Calculations on Cs₃TlV₂O₆F₂ (space group P3̄m1) with BEEF-vdW yield a formation energy of -2.4 eV per atom.